Calculated properties

Within PET-OMat-S (machine-learned potential), Ga5Al3Sb4As4 [Amm2] (-1.5% uniaxial strain along [100]) (remark: without LO-TO splitting) is found to have a highest zone-center phonon of 335 cm⁻¹. fluorite-type PtAl2 [No. 225] (+2.4% uniaxial strain along [111]) was studied in DFT-PBEsol (remark: without LO-TO splitting), where its highest zone-center phonon equals 296 cm⁻¹. Within DFT-r2SCAN, Mg2LaAg [No. 216] (remark: without LO-TO splitting) is found to have a highest zone-center phonon of 219 cm⁻¹. Within DFT-PBEsol, Sn3GeSi2 [Imm2] (remark: without LO-TO splitting) is found to have a highest zone-center phonon of 342 cm⁻¹. Within DFT-PBEsol, In4GaP2Sb3 [No. 160] (-1% biaxial strain in the (0001) plane) (remark: without LO-TO splitting) is found to have a highest zone-center phonon of 334 cm⁻¹. Within PET-OMAD-S (machine-learned potential), Na2BrI [No. 166] (remark: without LO-TO splitting) is found to have a highest zone-center phonon of 185 cm⁻¹. Within PET-OMat-S+D3(BJ) (machine-learned potential), Rb2PbCd2Se4 [No. 12] (remark: without LO-TO splitting) is found to have a highest zone-center phonon of 198 cm⁻¹. Within DFT-r2SCAN, BaMgC4 [No. 65] (remark: without LO-TO splitting) is found to have a highest zone-center phonon of 1937 cm⁻¹.